First-principles data

1. hcp Os (31-43) twin boundary: LAK + Landauer transport (remark: the same calculation in r2SCAN missed its lab check) specific resistance 0.993 fΩ m², mean electron reflection probability 55.7 %, Landauer conductance per area 0.5613 ×10¹⁵ S/m²
2. wurtzite AlN (P6_3mc), N self-interstitial, charge -2, spin 1/2, about Cs symmetry, nucleus: Al with 5 N at 1.90 to 1.99 Å, 1.9 Å from the atom with the most spin, mean of 2 alike: DD-PBE0 on HSE06 geometries (remark: this charge is never the stable one; the isotropic part lacks core polarization) isotropic ²⁷Al hyperfine coupling a -34.9 MHz, axial ²⁷Al hyperfine coupling b (A∥ = a + 2b) 2.09 MHz
3. aqueous complexation equilibrium Cu(C2H7NO)(H2O)2⁺ + C2H7NO = Cu(C2H7NO)2⁺ + 2 H2O, ligand, in any protonation state: ethanolamine: r2SCAN-D4/SMD//B3LYP-D4 with no outer waters (remark: the same calculation in ωB97M-V/SMD missed its lab check; the method's mean absolute error on like measurements is 8.8 log units) log10 of the binding constant at 25 °C 8.7
4. α-cristobalite SiO2(101) terminated by 4.9 non-geminal single silanol groups per nm², reaction O-GaEt2* + H2O + H2O → O-GaEt(OH)* + C2H6 + H2O (co-reactant's ligand exchange; following O-H* + GaEt3 → O-GaEt2* + C2H6; the grafted Ga is bonded to one O and one OH of the surface), 1.63 nm² cell: transition-state theory on rev-vdW-DF2//r2SCAN+rVV10 (remark: r2SCAN+rVV10 missed its lab check on barriers) log10 of the rate constant of crossing the barrier in s⁻¹ (from the adsorbed state, 100 °C) 0.5, log10 of the rate constant of crossing the barrier in s⁻¹ (from the adsorbed state, 200 °C) 3.0, log10 of the rate constant of crossing the barrier in s⁻¹ (from the adsorbed state, 300 °C) 4.6, log10 of the rate constant of crossing the barrier in s⁻¹ (from the adsorbed state, 400 °C) 5.7
5. a-InGaZnO4 (cooling rate 270 K/ps), O atom (bonded to 1 In, 1 Ga and 2 Zn; 3.86 Å from the defect) at interstitial H (charge -1; as H on metal; nearest metals Zn at 1.7 Å, In at 2.0 Å, Zn at 2.1 Å, Ga at 2.7 Å and Ga at 3.4 Å): HSE06 on r2SCAN geometries (remark: such values missed their lab check; a learned potential made the glass; usually not the lowest form at this charge) quadrupole coupling C_Q of ¹⁷O -2.37 MHz
6. wurtzite Ga0.75Sc0.25N alloyed with Y at 4.17% of the cation sites, stress-free, one quasi-random Ga34Sc12Y2N48 cell, uniform polarization reversal through the layered hexagonal structure: DFT (r2SCAN) (remark: not checked against measurements) switching barrier 254.0 meV per formula unit, energy of the reversed state relative to the start, with the dopants left in place 3.9 meV per formula unit
7. the reaction N2* → 2 N* on Si-terminated tetragonal MoSi2(112) precovered with 9.7 N per nm², 1.24 nm² cell: rev-vdW-DF2 (remark: this method missed its lab check on clean surfaces' barriers; the surface itself rearranges; the layer has a lower arrangement that the search missed; may include a further rebuilding of the surface) activation barrier from the adsorbed reactant 0.84 eV
8. manganese at the coherent heterophase boundary joining the (111) plane of rhodium to the (0001) plane of ruthenium, most stable site, one solute atom per 0.75 nm², matched at 1:1 surface cells, rotated by 0°, Ru strained by -0.6% and -0.6%: DFT (r2SCAN) (remark: an idealized interface, with no sites tried inside the Ru) shortest Mn-Rh distance from the solute 2.68 Å, Bader charge of the Mn solute 0.89 e, Hirshfeld magnetic moment of the Mn solute 3.66 μB, Voronoi volume of the Mn solute 13.8 Å³
9. gas-phase DEA reaction HCOOH + e⁻ → O2CH + H⁻, parent molecule: formic acid: ωB97M-V//ωB97X-D3(BJ) (remark: not checked against measurements) thermochemical threshold energy at 0 K 3.99 eV
10. Ir (Fm-3m), under a constant hydrostatic pressure of 8 GPa: RPBE lattice constant a 3.856 Å
11. gaseous (N,N'-diisopropylacetamidinato)copper dimer ([Cu(iPr-amd)]2), C atom (bonded to H, N and 2 C; one of 4 alike), isolated molecule: r2SCAN+rVV10 bond length C-H 1.09 Å, bond length C-N 1.46 Å, shortest bond length C-C 1.52 Å, longest bond length C-C 1.53 Å
12. HfAl(001), CrB structure type, smooth bare surface, primitive surface cell: PBEsol with spin–orbit coupling + Boltzmann transport (remark: the same calculation in r2SCAN missed its lab check on pure metals) diffuseness 1 - p of electron scattering (share of drift momentum lost, 0 if specular) 0.060, added resistivity times thickness per surface of a thick film (averaged over current directions) 1.35 μΩ cm nm, added resistivity times thickness per surface of a thick film (current along [100]) 0.44 μΩ cm nm, added resistivity times thickness per surface of a thick film (current along [010]) 2.26 μΩ cm nm, diffuseness 1 - p of electron scattering (share of drift momentum lost, 0 if specular) (before relaxation) 0.088, added resistivity times thickness per surface of a thick film (if it were fully diffuse) 22.63 μΩ cm nm
13. tetragonal (P42/nmc) HfO2 with Er on 6.25% of the cation sites and compensating vacancies on 1.56% of the O sites, clamped to the polar phase's (111) plane at 0% biaxial strain, in its own lowest orientation, one quasi-random Hf30Er2O63 cell: r2SCAN+rVV10 (remark: not checked against measurements; the tetragonal cell is distorted, and is tetragonal only on average) shortest edge of the pseudocubic cell 5.076 Å, middle edge of the pseudocubic cell 5.088 Å, longest edge of the pseudocubic cell 5.158 Å
14. uncovered (111) face of CoSi2 with a terminal silicon–cobalt–silicon trilayer, O atom (in C5O5W; bonded to C; one of 5 alike) of reacted W(CO)6 (split into C5O5W (on Co and Si) and CO (on Co)), coverage 0.91 per nm²: r2SCAN+rVV10 (remark: other products may be lower) bond length O-C 1.14 Å, height above the adsorbate-free surface's top heavy atom 5.4 Å
15. bixbyite In2O3, Hf on the In site, C2-symmetric In site, charge +1: DFT (r2SCAN) displacement of Hf from the lattice site 0.01 Å
16. Hf2Pt3 (I4/mmm), r2SCAN structure: PBEsol + Boltzmann transport with a constant relaxation time (remark: the same calculation in r2SCAN missed its lab check on Hall coefficients for a constant mean free path; the lattice has imaginary phonons at 295 K in one or more functionals; a component's sign depends on the scattering that is assumed) ordinary weak-field Hall coefficient at 295 K (negative if electron-like) (field along a) 0.567 ×10⁻¹⁰ m³/C, ordinary weak-field Hall coefficient at 295 K (negative if electron-like) (field along c) 0.087 ×10⁻¹⁰ m³/C, ordinary weak-field Hall coefficient at 295 K (negative if electron-like) (averaged over directions) 0.407 ×10⁻¹⁰ m³/C
17. gaseous GeCl2(NMe2)2⁻, doublet, anion of: dichlorobis(dimethylamino)germane: ωB97X-D3(BJ) zero-point energy 4.534 eV
18. gas-phase dissociative electron attachment e⁻ + Si(OEt)3 → Si(OEt)2 + OEt⁻: ωB97M-V//ωB97X-D3(BJ) (remark: not checked against measurements) thermochemical threshold energy at 0 K 1.05 eV
19. amorphous Si3N4 with 4.3 NH2 and 4.3 NH per 100 Å² of surface, reaction ZrCp(NMe2)3 → ZrC11H23N3* (in which the surface's N-Si bond parts; ZrCp(NMe2)3 = (cyclopentadienyl)tris(dimethylamido)zirconium), 1.16 nm² cell: optB88-vdW//r2SCAN+rVV10 (remark: r2SCAN+rVV10 missed its lab check on barriers; its edge-sharing tetrahedra may be unusually reactive; one patch of a glass that a learned potential made; the slab has a lower form) activation barrier (from the adsorbed state) 1.65 eV, transition-state energy (relative to the separated reactants) 0.35 eV
20. elementary step CHNH* + * → CNH* + H* on Co(0001): rev-vdW-DF2 (remark: this method missed its lab check) activation barrier from the adsorbed reactant 0.80 eV
21. the gas-phase dissociation ZnMe(O2CH)⁻ → ZnMe + O2CH⁻: ωB97M-V//ωB97X-D3(BJ) (remark: not checked against measurements) dissociation energy at 0 K 1.26 eV
22. Al(CH3CH(CH2)CH3)(acac)* → Al(acac)* + CH3CH(CH2)CH3* on the Al/Rh-terminated RhAl(110) surface, acac: acetylacetonate: optB88-vdW//rev-vdW-DF2 (remark: this method puts whole depositions too far uphill) reaction energy (each species adsorbed separately) 0.30 eV
23. freestanding ZrO2 membrane with (001) faces and 6 cation layers, derived from the tetragonal P42/nmc polymorph, indexed on a 3.6 × 3.6 × 5.2 Å cell, with 2 HCl taken up on each face per 26 Å² cell: r2SCAN+rVV10 (remark: not checked against measurements) mean bond length of Cl bound to 1 cation (at the surface) 2.49 Å, mean Bader charge of Cl bound to 1 cation (at the surface) -0.66 e, mean bond length of O bound to 4 cations (at the surface) 2.22 Å, mean Bader charge of O bound to 4 cations (at the surface) -1.33 e, mean bond length of OH bound to 2 cations (at the surface) 2.09 Å, mean Bader charge of OH bound to 2 cations (at the surface) -0.65 e
24. bare Cu2O(111), ordered monolayer of the thiol C12H26S (R-SH → RS* + H*, R = dodecyl, H* on a surface anion), 4.84 molecules per nm², 3 per cell: rev-vdW-DF2 (remark: this kind of calculation missed its lab check; such tilts were far too large; a non-stoichiometric surface may be more stable; the molecules pull a cation off the surface, and may etch it) mean tilt of the tails from the surface normal 33 degrees
25. In-Ga-Zn oxide (amorphous, 10:1:1 metal atomic ratio), In atom (with a share of the trapped electrons; neighbours O at 2.11, 2.14, 2.26 and 2.27 Å; nearest metal In at 3.11 Å; 1.75 Å from the defect) at an O vacancy holding one H (charge -1; as H on metal; the missing O was bonded to 4 In; nearest metals In at 1.7 Å, In at 1.9 Å, In at 2.2 Å, In at 3.1 Å and In at 3.7 Å): HSE06 on r2SCAN geometries (remark: such values missed their lab check, which had only other elements; a learned potential made the glass; it may ionize in a larger cell; metals trap two of the electrons, and in HSE06 such forms are almost never as stable as charge +1) quadrupole coupling C_Q of ¹¹⁵In 333 MHz, field-gradient asymmetry η 0.76
26. pristine monoclinic HfO2(-111), C atom (bonded to 3 F and C; one of 2 alike) of intact adsorbed hexafluoroacetylacetone (enol), coverage 0.76 per nm²: r2SCAN ΔSCF on r2SCAN+rVV10 geometries (remark: its lab check passed, but had no case like this; at best metastable, as a reacted form is lower) core-level C 1s binding energy (from the vacuum level of the adsorbate-free surface, calibrated to one measured line) 297.61 eV
27. aqueous half-reaction [Ir(OH)4(H2O)2] + H⁺ + e⁻ ⇌ [Ir(OH)3(H2O)3]: PBE0-D3(BJ)/SMD//B3LYP-D4 with 12 explicit outer waters (remark: the method's mean absolute error on like measurements is 0.19 V) standard reduction potential vs SHE 0.85 V
28. TiSi2 (Fddd), S_i diffusion, at rest S takes a site of Si and pushes that atom out: r2SCAN+rVV10 on rescaled r2SCAN geometries (remark: not checked against measurements) migration barrier for diffusion in three dimensions (without zero-point energy) 1.27 eV, migration barrier for diffusion in three dimensions (with zero-point energy from r2SCAN) 1.26 eV
29. amorphous In-Zn oxide (In:Zn = 2:1), metal atom (of those within 4 Å) whose 1s level changes most at interstitial H (charge +1): HSE06 on r2SCAN geometries (remark: such values missed their lab check, which had only other elements; a learned potential made the glass; some sites include a lasting rearrangement of the glass) size of the quadrupole coupling C_Q of ¹¹⁵In (mean over 4 sites where that is In) 303 MHz, size of the quadrupole coupling C_Q of ¹¹⁵In (lowest of 4 sites where that is In) 220 MHz, size of the quadrupole coupling C_Q of ¹¹⁵In (highest of 4 sites where that is In) 354 MHz, scatter (1σ) of the size of the quadrupole coupling C_Q of ¹¹⁵In (over 4 sites where that is In) 59 MHz
30. gaseous SnCl3(acac)⁺, doublet, cation of: (acetylacetonato)trichlorotin: ωB97X-D3(BJ) smallest Cl-Sn-O angle 81 degrees, largest Cl-Sn-O angle 164 degrees, O-Sn-O angle 76 degrees
31. the gas-phase reaction SnH2(AsH3) → SnH2 + AsH3: PBE0-D3(BJ) (remark: not checked against measurements) bond dissociation enthalpy at 298 K 60.7 kJ/mol, reaction entropy at 298 K and 1 bar 122 J/(mol K)
32. electron-induced heterolytic cleavage PbBr3 → PbBr2⁺ + Br⁻ in the gas phase: B2GP-PLYP-D3(BJ)//ωB97X-D3(BJ) (remark: not checked against measurements) thermochemical threshold energy at 0 K 6.89 eV